| Compound | Space group | Case | experiment | Theory | Remark | Result |
|---|---|---|---|---|---|---|
| Ag₃PS₄(100) | Pmn2₁, #31 | 11.3 Å film | - | DFT-r2SCAN | - | electron affinity 3.64 eV |
| C15 HfMo₂ | - | substitutional scandium on the hafnium site, 12.5% Sc | - | DFT-r2SCAN | - | a-axis length 7.548 Å; mean distance between the dopant and its 16 nearest neighbours 3.168 Å; ΔV_atom/V_atom -0.018 % |
| Cd₂ZnCl₆ | C2/m, #12 | free-standing 2D crystal, 1 layer | - | DFT (LDA) | - | calculated smallest direct gap 3.940 eV |
| CaMgGe(110) | F4̄3m, #216 | 19.2 Å film | - | DFT-PBE | - | mean distance to the closest neighbouring atom 2.887 Å; geometric slab thickness excluding atomic radii 17.18 Å; separation of the closest pair of atoms 2.785 Å |
| FeCoO₄ | P2/m, #10 | free-standing 2D crystal, 1 layer | - | optB88-vdW | - | cleavage energy 0.55 J m-2 |
| Ta₂AsP(100) | Imm2, #44 | 8.4 Å film | - | DFT-r2SCAN | - | electron work function 4.84 eV |
| chalcopyrite CuGaSe₂(110) | - | 5.9 Å film | bulk CuGaSe2 (chalcopyrite, I-42d): band gap 1.68 eV (300 K) | DFT (LDA) | - | calculated energy band gap 0.62 eV |
| InS | P63/mmc | sheet, 1 layer | - | optB86b-vdW | - | IP 6.56 eV |
| PbSnS₂ | P2₁/m, #11 | - | PbSnS2 (teallite, Pnma): density 6.36 g/cm³ (measured on mineral) | rev-vdW-DF2 | - | a-axis length 4.248 Å; b lattice parameter 4.130 Å; lattice constant c 11.79 Å; density 6.316 g/cm3; mean distance to the closest neighbouring atom 2.731 Å; lattice angle β of the conventional cell 97.63 ° |
| Sr₃HfTi₂O₉ | Cmmm, #65 | substitutional bismuth on the titanium site, 1 in 4 | - | DFT-PBE | - | net spin magnetisation per cell 1 μB; maximum atom-resolved spin moment 0.356 μB |
| LaCu2 | P6/mmm | (10-11) surface, 13.2 Å film | - | DFT-PBEsol | - | electron work function 3.24 eV |
| Al₂AsN | Cm, #8 | - | - | DFT-r2SCAN | - | electronic DOS in a window of about ±0.4 eV centered on the Fermi energy 0.035 states/eV per atom |
| Re₂C | P6₃/mmc, #194 | neutral carbon-on-rhenium antisite defect, 24-atom cell, Re-rich | - | SevenNet-l3i5 (machine-learned potential) | - | defect formation enthalpy ΔH_f 4.72 eV |
| InBPAs(112̄0) | P3m1, #156 | 3.7 Å film | - | vdW-DF-C09 | doubtful: it includes the strain energy of another functional's geometry | surface energy 0.50 J m-2 |
| W₂MoN₃ | P6̄m2, #187 | neutral molybdenum vacancy, 24-atom cell, from the pure elements | - | DFT-PBE | doubtful: it includes the strain energy of another functional's geometry | defect formation enthalpy ΔH_f -1.44 eV |
| InGaPAs(112̄0) | P3m1, #156 | 4.1 Å film | - | HSEsol | - | electron affinity 3.62 eV |
| NaLiCdSiO4 | Pmm2 | - | - | DFT-PBE | doubtful: it includes the strain energy of another functional's geometry | heat of formation -1.71 eV/atom |
| In₅GaSe₆ | Cm, #8 | free-standing 2D crystal, 2 layers | - | r2SCAN+D3(BJ) | doubtful | electron affinity 4.46 eV |
| La₂PtAuAl₆(010) | Cm, #8 | 4.3 Å film | - | MACE-MPA-0 (machine-learned potential) | - | surface energy 1.15 J m-2 |
| 3C-SiC(110) | - | 7.8 Å film, hydrogen-capped | - | HSE06@PBE | - | IP 5.71 eV |
| WMoRu₆ | P6̄m2, #187 | neutral tungsten-on-ruthenium antisite defect (site 2 of 2), 24-atom cell, from the pure elements | - | WC | doubtful: it includes the strain energy of another functional's geometry | defect formation enthalpy ΔH_f 0.52 eV |
| B1 YbTe(001) | - | 15.6 Å film | - | HSE03 | 4f levels left out | IP 5.07 eV |
| Ruddlesden-Popper Sr₂TiO₄(001) | I4/mmm, #139 | 12.5 Å film | - | DFT-PBEsol | - | mean distance to the closest neighbouring atom 2.122 Å; geometric slab thickness excluding atomic radii 10.21 Å; separation of the closest pair of atoms 1.940 Å |
| TaWGe₂Si₂ | Amm2, #38 | - | - | MACE-MPA-0 (machine-learned potential) | - | incompressibility 191 GPa |